Computed values

With B2GP-PLYP-D3(BJ)//ωB97X-D3(BJ), we obtain for the Ni(CO)₂⁺ + H₂O + 2e⁻ channel in electron ionization of gas-phase Ni(CO)₂(OH₂) (remark: not checked against measurements; the double hybrid and the other functionals disagree) a thermochemical threshold energy at 0 K of 9.78 eV.